Computed values

Formula, Symmetry, Method, Shear modulus [GPa], Young's modulus [GPa]
rhombohedral PbS2Sc, R-3m, r²SCAN, 16.2, 44.4
rhombohedral CuMo6N2Zn3, R32, r²SCAN, 119, 307
triclinic B20LiN20, P-1, r²SCAN+D4, 101, 246
orthorhombic BCuS2, Pca2_1, r²SCAN+rVV10, 70, 178
trigonal As3Sc7Se, P3m1, r²SCAN, 39, 98
trigonal Ca2F6Pb, P-3m1, r²SCAN+rVV10, 34, 90
MgAl2GeO6, R-3, r²SCAN, 126, 317
triclinic Ce8O20Pt2Zr, P1, r²SCAN+U, 67, 179
Li25Zr12CN23, P1, r²SCAN, 121, 281
trigonal As2Cu2Hf, P-3m1, r²SCAN, 48, 128
rhombohedral Ca4F30Ge4SnTi, R-3, r²SCAN, 16, 32
rhombohedral AsCuGeTe, R3m, r²SCAN+rVV10, 21, 57